With DFT (r2SCAN), we obtain for the (100) surface of ZnGeSe3 (P2221) a surface energy σ of 0.49 J/m².
Calculations on Cd(OH)Cl (cadmium hydroxychloride) (P-3m1) with DFT (r2SCAN) yield a calculated lowest direct bandgap of 2.66 eV and a calculated band gap with SOC of 2.63 eV.
With r2SCAN+rVV10, we obtain for CrO3 (chromium trioxide) (Ama2) a theoretical density of 3.02 g/cm3, a signed distance to the hull of all other phases (positive above) of 43 meV/atom and a cohesion energy of 4.73 eV/atom. Measurements on it find a density of 2.8 g/cm³ and a cohesive energy of 1733.6 kJ/mol (298.15 K, atomisation enthalpy at 298 K).
Calculations on Nb1 O8 Tl1 V2 (Pbcm) with DFT (r2SCAN) yield a volume of 15.3 Å^3/atom.
With r2SCAN+rVV10, we obtain for Li1 P3 (P3112) a B0 of 25 GPa.
With the study of a defect (r2SCAN, against HSE06's band edges), we obtain for the point defect V(O) in As2 Cs1 Cu3 O8 Rb2 (R-3m) an oxygen vacancy formation energy (oxygen-poor limit, EF at midgap) of 0.37 eV.
With r2SCAN+rVV10, we obtain for O2 Rb2 Zn1 (Ibam) a magnetic moment per atom of 0.00 μB/atom.
Calculations on N8 Si5 Sr2 (Pmn21) with DFT (r2SCAN) yield a volume of 12.1 Å^3/atom.
Calculations on Bi1 Pb2 Rb1 Se4 (R3m) with r2SCAN+rVV10 yield a shear modulus of 22 GPa and a modulus of elasticity of 56 GPa.
Calculations on N on O's site in coesite (SiO2) (C2/c) with the study of a defect (r2SCAN, against HSE06's band edges) yield a ΔHf of the defect at EF = E_VBM + Eg/2 in its most favorable growth limit of 2.25 eV.
With DFT (r2SCAN), we obtain for the C2 Ti1 W1 (20-23) surface (P63/mmc) a surface energy σ of 2.93 J/m².
With DFT (r2SCAN), we obtain for Ca1 Ga1 Ge1 O6 Y1 (Pc) an ε∞ (r2SCAN) of 4.08.